DFT results

LDA gives Ag3In3SnSb [Pm] (+2.4% biaxial strain in the (010) plane) (remark: doubtful) an average DOS within approximately ±0.2 eV of the Fermi level of 0.350 states/eV per atom and a strain energy per atom of 3.825 meV atom⁻¹.
PBE gives orthorhombic PdPt3 [No. 47] (remark: doubtful: it includes the strain energy of another functional's geometry) a formation enthalpy of 0.01 eV/atom.